LAK ΔSCF on r2SCAN geometries gives an O atom (neighbours Zn at 1.82 Å (which has 3 O), Ga at 1.84 Å (4 O), Zn at 1.94 Å (4 O); 2.92 Å from the defect) at an O vacancy holding one H (charge -1; as H on metal; the missing O was bonded to 1 Ga and 2 Zn; nearest metals Ga at 1.8 Å, Zn at 2.3 Å, Zn at 2.7 Å, In at 3.1 Å and Ga at 3.8 Å) in amorphous InGaZnO4 of low density (4.75 g/cm³) (remark: not checked against measurements; a learned potential made the glass; metals trap two of the electrons, and in HSE06 such forms are almost never as stable as charge +1; without the cell's charged background, about 0.2 eV higher per unit of positive charge) a core-level O 1s binding-energy shift (relative to its element's mean in the defect-free film) of -0.12 eV.